{"compound": "Ag2K2GeS4", "space_group": "#70", "system": "(001) face, d_slab = 5.2 Å", "method": "HSE06", "electron affinity χ [eV]": 2.17}